DFT results

tungsten (space group Im-3m), substitutional Be dopant
functional: PBEsol + defect scattering theory
remark: spin-orbit coupling would change it
dilute-limit defect resistivity per at.%: 7.25 μΩ cm per at.%

lithium aluminide (space group Fd-3m), Al_Li-V_Li pair
functional: r2SCAN + transition-state theory with r2SCAN vibrations
remark: this method missed its lab check on diffusion in compounds
log10 of the defect diffusion coefficient in cm²/s at 300 °C: -5.0

amorphous Ga-Zn oxide (Ga:Zn = 1:5), O atom (neighbours Ga at 1.83 Å (which has 3 O), Ga at 1.91 Å (4 O), Zn at 2.09 Å (5 O); 2.64 Å from the defect) at an O vacancy (charge +1; the missing O was bonded to 1 Ga and 2 Zn; nearest metals Ga at 1.8 Å, Zn at 1.8 Å, Zn at 1.8 Å, Zn at 3.1 Å and Zn at 3.4 Å)
functional: HSE06 on r2SCAN geometries
remark: not checked against measurements; a learned potential made the glass; this form is never the stable one in HSE06
isotropic component of the ¹⁷O hyperfine tensor: -61.4 MHz
principal ¹⁷O hyperfine coupling constant of smallest magnitude: -48.5 MHz
intermediate-magnitude ¹⁷O A-tensor principal component: -48.9 MHz
largest-magnitude principal component of the oxygen-17 hyperfine interaction: -86.7 MHz

gas-phase reaction CH3CH2OH + Si(NH2)(OSiH3)3 → NH3 + Si(OSiH3)3(OCH2CH3), second reactant: a molecular model of an amino group on oxide; surface modeled: silicon oxynitride
functional: transition-state theory with Eckart tunneling on ωB97M-V//ωB97X-D3(BJ)
remark: not checked against measurements
decadic logarithm of the fraction of reactive collisions in the infinite-pressure limit at 100 °C: -15.8
decadic logarithm of the fraction of reactive collisions in the infinite-pressure limit at 200 °C: -14.2
decadic logarithm of the fraction of reactive collisions in the infinite-pressure limit at 300 °C: -13.0
decadic logarithm of the fraction of reactive collisions in the infinite-pressure limit at 400 °C: -12.2

HfO₂ (T phase, P42/nmc symmetry), σ = 0
functional: hybrid DFT (HSE06)
calculated band-gap energy: 6.34 eV

the aqueous oxidation of the Si-Si bond of SiH2-SiH2 in the ring SiH2(SiH2)3 (a cluster model of amorphous silicon) by HO2⁻, 3 further explicit waters, etchant at 1 mol/L, multistep oxidation
functional: DLPNO-CCSD(T)/CBS//B3LYP-D4 plus ωB97M-V/SMD solvation
remark: this method missed its lab check
activation free energy at 25 °C (largest rise from the reactants or any earlier minimum, on or off the pathway): 33.5 kJ mol⁻¹
decadic logarithm of the Eyring–Polanyi rate per bond in s⁻¹ at 25 °C with etchant at 1 mol dm⁻³: 6.9

aqueous cleavage of the Hf-N bond of Hf(NH2)3-NHHf(NH2)3 (a cluster model of a nitrogen-rich nitride of Hf) by HF with H3O⁺, 3 extra explicit H2O, [preassociated etchant] = 1 M, via initial coordination of the entering group to the metal
functional: r2SCAN-D4/SMD//B3LYP-D4
remark: this method missed its lab check; the metal has fewer neighbors than in many solids, so may react far more easily than its film; the metal may hold too few waters; ωB97M-V's barriers on metals are below measured ones; forms with a further bridge, which can be much lower, were left out
ΔG‡ at 25 °C (maximum rise in G from the reactants or any prior minimum): 38.1 kJ mol⁻¹
common logarithm of the transition-state theory (TST) rate per bond per second with 1 molar pre-associated etchant at 25 °C: 6.1

three-reactant thermal ALD of molybdenum on the Mo(110) facet, with a Mo(CO)₆ dose, then a NH₃ dose, then a H₂ dose, doses: 10 Pa for 2 s then 100 Pa for 10 s then 100 Pa for 10 s, with 5 s purges
functional: a mean-field microkinetic model on optB88-vdW//rev-vdW-DF2 (worse than guessing on published processes)
remark: this model missed its lab check; the model has no sink for the precursor's carbon, so any that stays limits growth; saturation is unsure, as dense layers rebuild the surface; unlimited, CVD-like growth from an endless supply of gas, with solid C favoured
net number of Mo atoms deposited per unit area per cycle at 100 °C: 0.39 atoms/nm²
net number of Mo atoms deposited per unit area per cycle at 200 °C: 370 atoms/nm²
net number of Mo atoms deposited per unit area per cycle at 300 °C: 38000 atoms/nm²
net number of Mo atoms deposited per unit area per cycle at 400 °C: 17000 atoms/nm²